DFT results

Within r²SCAN+rVV10, the etch step (*O)3SiBr + HF(g) + H2O(g) → (*O)2SiBrF + *OH + H2O(g) (HF breaking the Si-O back bond, with H2O as the proton's relay) on α-cristobalite SiO<sub>2</sub>(101) surface with 4.9 single silanols/nm² (1.63 nm² cell) is found to have a length of the new Si-F bond in the product of 1.59 Å and a length of the new O-H bond in the product of 0.96 Å.